DFT results

## rearranged form of bare β-Si3N4(0001), one impact of a neutral 5 eV Cl atom, incident along the normal, aimed at a point 0.1 Å from the highest Si atom, on a line that passes 0.10 Å from Si 0.6 Å below the top and 1.66 Å from N at the top, slab at 0 K, at the moment of the greatest force on the projectile
PBEsol on r²SCAN geometries results
remark: not checked against measurements; one trajectory, not a mean
potential energy (relative to the slab at rest and the projectile far away): 2.55 eV

## ZnO (P63mc) with As on 2.78% of the Zn sites (1.2×10²¹ cm⁻³), periodic array of neutral dopants, at the undoped r2SCAN lattice, site symmetry m, no spin-orbit coupling
DFT (r2SCAN) results
remark: not checked against measurements; another form is close in energy, and other methods may prefer it
shift of the valence band edge on doping (aligned at the host's cores): -0.004 eV
spectral weight kept by the valence band edge: 82 %
share of the valence band edge on As: 0.1 %
shift of the conduction band edge on doping (aligned at the host's cores): 0.273 eV
spectral weight kept by the conduction band edge: 76 %
share of the conduction band edge on As: 6.6 %

## slab model of the antipolar orthorhombic Pbca ZrO2 (001) surface (free-standing, 6 cation layers), indexed on a 10.1 × 5.3 × 5.1 Å cell, bare, doped with 1 Ge for Zr per 53 Å² cell, dopants in the second cation layer
one-shot HSE06 on r²SCAN+rVV10 orbitals and geometries results
remark: not checked against measurements; the k-mesh can miss a band edge
ionisation energy (face near the dopants): 8.41 eV
ionisation energy (far face): 7.44 eV
electron affinity (face near the dopants): 3.63 eV
electron affinity (far face): 2.66 eV
theoretical band gap (counting any surface states): 4.78 eV

## amorphous GaZnO_x (Ga/Zn = 2/1), O atom (of a hydroxyl; neighbours Ga at 1.86 Å (which has 5 O), Ga at 1.93 Å (5 O); H at 0.994 Å; 0.99 Å from the defect) at interstitial H (charge -1; as a hydroxyl; nearest metals Ga at 2.4 Å, Ga at 2.4 Å, Ga at 2.7 Å, Zn at 2.8 Å and Ga at 3.1 Å)
LAK ΔSCF on r²SCAN geometries results
remark: a learned potential made the glass; metals trap two of the electrons; includes a lasting rearrangement of the glass; without the cell's charged background, about 0.2 eV higher per unit of positive charge
core-level O 1s binding-energy shift (relative to its element's mean in the defect-free film): 1.29 eV